Compound	Symmetry	Case	measured	Method	Result
La3Cr2N6 (101)	I4/mmm	d_slab = 3.7 Å	-	r2SCAN	specific surface energy 1.07 J m-2
WPd4Au	Pmmm	-	-	LDA	electronic density of states near the Fermi level (within about 0.2 eV) 0.547 states/eV per atom
HfSi2	P21/m	-	HfSi2 (Cmcm): band gap 0 eV (metallic, no gap)	HSE06	calculated energy band gap 0.00 eV
Al4PAsSb2	P3m1	(11-20) surface, 10.3 Å film	-	optB88-vdW	electron affinity (EA) 3.89 eV